First-principles data

## GaAl3P4 (P-43m), Cr on Ga's site, an ordered alloy
r2SCAN results
Bader charge of the Cr atom (defect charge +1): 1.14 e
Bader charge of the Cr atom (defect charge 0): 1.13 e
Bader charge of the Cr atom (defect charge -1): 1.02 e
Bader charge of the Cr atom (defect charge -2): 0.83 e